Computed values

r²SCAN+rVV10 gives the band of the antisymmetric Si-O stretch of O bonded to two Si (the 2nd highest in wavenumber of 3 such; one mode per cell) on amorphous SiO2 with 2.1 OSiMe3 and 2.1 OH per nm² (1.5 nm² cell) (remark: one small patch, and a learned potential made the glass) an average length of the stretching bonds of 1.621 Å and a Cartesian force constant of the bonded pair projected onto the bond axis of 26.5 eV/Å².
r²SCAN+rVV10 gives the band of the antisymmetric C-H stretch of CH3 bonded to Ge (2 modes per cell) at the reacting site after the step SiH3CH3(g) → SiH3* + CH3* (at neighbouring atoms of two dimers in one row (bare Ge and bare Ge)) on otherwise H-covered Si(001)-2×1 (2.4 nm² cell) (remark: the product may have lower forms) an average length of the stretching bonds of 1.091 Å and a Cartesian force constant of the bonded pair projected onto the bond axis of 31.0 eV/Å².